{"compound": "RbTe", "space_group": "Pbam", "system": "+1.6% uniaxial strain along [100]", "method": "PBEsol", "longest center-to-vertex distance in the Rb coordination polyhedron [Å]": 3.937, "mean transverse strain ε_trans [%]": -0.319}
{"compound": "Rb4Te3Se", "space_group": "Pm", "system": "-1.5% biaxial strain in the (001) plane", "method": "HSE06", "longest center-to-vertex distance in the Rb coordination polyhedron [Å]": 4.141, "(001) out-of-plane strain [%]": 1.098}
{"compound": "Rb4SiO4", "space_group": "P-1", "method": "r2SCAN", "longest center-to-vertex distance in the Rb coordination polyhedron [Å]": 3.004}